| Formula | Symmetry | Theory | Mean distance between the phosphorus site and the 2 closest atoms [angstrom] |
|---|---|---|---|
| SrP2 | P21/m, #11 | DFT (PBEsol) | 2.282 |